At the HSE06 level, orthorhombic Mo₂Nb₃W₂ in Fmmm shows a volume of 16.4 Å³/atom.
At the LDA level, D03 CoFe₃ shows a volume of 10.6 Å³/atom.
At the PBEsol level, CaLa2ZrO6 in R-3 shows a volume of 14.6 Å³/atom.
At the PET-OMAD-S (machine-learned potential) level, cubic CsN₄RbV₂ in F-43m shows a volume of 17.6 Å³/atom.
According to PBEsol, rhombohedral AcKSeTe in R3m has a volume of 36.7 Å³/atom.
At the PBEsol level, tetragonal AuGaSe₂ in I-42m shows a volume of 25.8 Å³/atom.
At the PET-MAD-S 1.6 (machine-learned potential) level, monoclinic InPd₄Pt₂ in C2/m shows a volume of 15.6 Å³/atom.
According to PBEsol, monoclinic AsNa₂Tl in P2₁/m has a volume of 25.5 Å³/atom.